DFT (r2SCAN) gives an In atom (with a share of the trapped electrons; neighbours O at 2.08, 2.21 and 2.25 Å; nearest metal Zn at 2.66 Å; 2.96 Å from the defect) at interstitial H (charge -1; as a hydroxyl; nearest metals Ga at 2.5 Å, In at 2.6 Å, In at 2.9 Å, Ga at 2.9 Å and In at 3.0 Å) in low-density non-crystalline InGaZnO$_4$ (mass density 5.24 g/cm³) (remark: such values missed their lab check, which had only other elements; a learned potential made the glass; metals trap two of the electrons, and in HSE06 such forms are almost never as stable as charge +1; includes a lasting rearrangement of the glass) a ¹¹⁵In quadrupole coupling C_Q (eQV_zz/h) of -431 MHz and an EFG asymmetry parameter η of 0.25.